DFT results

LDA predicts that the indium aluminum arsenide In5AlAs6 (P3m1) has an a-axis length of 4.209 angstrom and a cell length c of 20.64 angstrom. PBEsol gives the (001) surface plane of zirconium titanium oxide ZrTiO4 (P2/c) (5.1 Å film) an electron affinity (EA) of 3.34 eV. r²SCAN predicts that the molybdenum nickel boride Mo3NiB3 (Cmcm) has a formation energy per atom of -0.51 eV/atom. PBEsol predicts that a (0001) film of yttrium oxide Y2O3 (about 10 Å thick) has an electron affinity (EA) of 1.14 eV.